Computed values

1. θ-Al2O3, N_O, O site with Al coordination number 3 and average bond distance 1.79 Å, supercell moment 0 μB for charge +1, 1 μB for charge 0: HISS (remark: this method missed its lab check) (0/+) donor level above the valence band 1.81 eV, (0/+) donor level below the conduction band 6.02 eV
2. HfZrO4 (Pc, #7), Va_O-H_i complex, 1Hf+2Zr-coordinated O site (mean 2.11 Å), net spin polarization 1 μB in the -2 charge state and 0 μB in the -3 charge state: r2SCAN (remark: one charge would lose its carrier to a band; the host itself traps this carrier about as well; this method missed its lab check) (3−/2−) triple acceptor level above the valence band 4.62 eV, (3−/2−) triple acceptor level below the conduction band -0.16 eV